DFT results

## Pt(111)/w-Al0.67Sc0.33N(0001)/Pt(111) capacitor in short circuit, 8 cation planes thick, ordered alloy with zigzag chains of the rarer cation, fcc Pt strained to fit the film, abrupt single-domain model, with Al in place of all the outermost cations at its top interface, polarized away from the top interface
r²SCAN+rVV10 results
remark: not checked against measurements
n-type Schottky barrier shift at the top interface with respect to the stoichiometric case: 0.09 eV

## reduced-density amorphous InGaZnO4 (ρ = 5.24 g cm⁻³), In atom (neighbours O at 2.08, 2.08, 2.15, 2.21 and 2.31 Å; nearest metal In at 3.00 Å), defect-free, melt-quenched sample 6
HSE06 ΔSCF on r²SCAN geometries results
remark: not checked against measurements; a learned potential made the glass
In 3d core-level binding energy shift relative to the In average in the defect-free film: 0.11 eV